DFT results

Q: What does DFT (r2SCAN) give for the I<sub>1</sub> stacking fault on (0001) in Zr in No. 194 (ε<sub>∥</sub> = −2% (biaxial, in-plane, tension positive)) (remark: rough)?
A: The expansion normal to the fault is 0.03 Å.